Calculated properties

| crystal | space group | case | functional | result |
|---|---|---|---|---|
| AsSiTa(100) surface | No. 129 | 3.5 Å thick | DFT-PBEsol | density of states within about 0.2 eV of the Fermi level 0.532 states/eV per atom |
| PtTe2 | - | Ta-for-Pt substitution (Ta_Pt) in a sheet, site fraction 1/12 | DFT-PBE | ionization potential 4.30 eV |